GGA-PBE gives the (100) surface of Sc2GaAl3N6 [C2/m] (9.1 Å film) an electron affinity of 3.02 eV. GGA-PBE predicts that MgZnO2(11-20) surface [P3m1, #156] (4.9 Å thick film) has an electron affinity of 3.48 eV. LDA predicts that the (100) surface of InGaP2 [Pmn21] (8.0 Å film) has an electron affinity of 3.98 eV. r2SCAN+rVV10 gives a sheet of InGaSe2 [R3m] (1 layer) (remark: doubtful) an electron affinity of 4.12 eV. LDA gives GaAlAs2(100) surface [C2, #5] (14.2 Å thick film) an electron affinity of 4.30 eV. rev-vdW-DF2 gives a sheet of ScSb3Se2Te4 [Pm] (2 layers) (remark: doubtful) an electron affinity of 5.33 eV. HSE gives an isolated sheet of InSbSe3 an electron affinity of 5.05 eV. Experimentally, GaP (F-43m) has an electron affinity of 4 eV (300 K). HSE06@PBE gives wurtzite gallium phosphide(10-10) surface (6.7 Å thick film) an electron affinity of 3.51 eV. LAK predicts that CsSbO2(001) surface [C2/c, #15] (9.4 Å thick film) has an electron affinity of 1.78 eV. GGA-PBEsol predicts that the (001) face of Na2S (sodium sulfide) [Pnma, #62] (4.2 Å thick film) has an electron affinity of 1.37 eV. LDA gives an isolated sheet of BiSbSe2Te [R3m, #160] (1 ML) (remark: doubtful) an electron affinity of 5.20 eV. GGA-PBEsol predicts that GaAlBi2(11-20) surface [P3m1, #156] (8.9 Å thick film) has an electron affinity of 3.86 eV. GGA-PBE gives CdHgSSe(11-20) surface [R3m, #160] (8.5 Å thick film) an electron affinity of 4.59 eV. LDA gives an isolated sheet of Hf4ZrS10 [C2/m, #12] (1 ML) an electron affinity of 5.42 eV. GGA-PBEsol predicts that Ga3AlP2As2(11-20) surface [R3m, #160] (7.9 Å thick film) has an electron affinity of 4.22 eV. GGA-PBEsol predicts that GaSc2N3(10-10) surface [P-3m1, #164] (5.5 Å thick film) has an electron affinity of 3.41 eV. GGA-PBEsol predicts that InScO3(001) surface [C2/m, #12] (6.6 Å thick film) has an electron affinity of 3.88 eV. PBE+D3 gives an isolated sheet of In3GaSe3S [Pm, #6] (2 layers thick) (remark: doubtful) an electron affinity of 4.54 eV. GGA-PBEsol predicts that GaAl4P5(100) surface [I-4, #82] (8.7 Å thick film) has an electron affinity of 4.83 eV. GGA-PBE predicts that the (110) face of ZrSiO4 (zirconium silicate) [I4_1/amd, #141] (9.4 Å thick film) has an electron affinity of 3.53 eV. LDA gives tetragonal lanthanum vanadate(110) surface [I4_1/amd, #141] (5.3 Å thick film) an electron affinity of 4.13 eV. GGA-PBE gives BeTiCTe(11-20) surface [R3m, #160] (5.0 Å thick film) (remark: doubtful: the cells may differ in a second way, such as a distortion that only some of them made, so their differences needn't come from the stated change) an electron affinity of 3.96 eV. PBE+D3(BJ) gives Na3AlGeSe(010) surface [Ima2, #46] (13.8 Å thick film) an electron affinity of 2.21 eV. TPSS gives AlBN2(11-20) surface [P3m1, #156] (7.1 Å thick film) an electron affinity of 2.25 eV. HSE predicts that AlBAs2(11-20) surface [R3m, #160] (12.8 Å thick film) has an electron affinity of 4.33 eV. GGA-PBEsol gives the (11-20) surface of rhombohedral LaAlO3 [R-3c] (5.4 Å film) an electron affinity of 2.19 eV. r²SCAN predicts that zincblende aluminum phosphide(110) surface [F-43m, #216] (5.8 Å thick film) has an electron affinity of 5.05 eV. HSE06@PBE gives the (010) surface of Ga2Al3P4As [Cm] (7.8 Å film) an electron affinity of 4.00 eV. r²SCAN predicts that an isolated sheet of Al2In4Te3Se3 (remark: doubtful) has an electron affinity of 3.80 eV. r²SCAN gives an isolated sheet of BiScSe2Te [R3m, #160] (2 layers thick) (remark: doubtful) an electron affinity of 5.92 eV. GGA-PBE gives HgSnCO(11-20) surface [R3m, #160] (7.2 Å thick film) an electron affinity of 4.67 eV. GGA-PBEsol predicts that the (110) surface of Ca3BN3 [P4/mmm] (5.0 Å film) has an electron affinity of 2.01 eV.